{"compound": "Ta4W2TiAl", "space_group": "P4/mmm", "system": "1 + 1 superlattice", "method": "MS-B86bl", "formation enthalpy [eV per atom]": -0.06}